We ran HSE06 hybrid DFT on Ag1 Lu1 Sn1 in P6$_3$mc (r2SCAN structure) and found that its ballistic conductance per unit area across the (0001) plane is 0.0781 ×10¹⁵ S/m², its ballistic conductance per unit area across the (10$\bar{1}$0) plane is 0.129 ×10¹⁵ S/m², its ballistic conductance per unit area across the (11$\bar{2}$0) plane is 0.133 ×10¹⁵ S/m² and its ballistic conductance per unit area across the (10$\bar{1}$1) plane is 0.121 ×10¹⁵ S/m².
We ran r2SCAN meta-GGA on an interstitial H2O (molecular or as 2 OH) in a-In-Ga-Zn-O with In:Ga:Zn = 3:1:2 (remark: a learned potential made the glass; not checked against measurements, and a related check on crystals missed) and found that its standard deviation over sites beside voids of the energy as two hydroxyls less that as the whole molecule is 0.46 eV.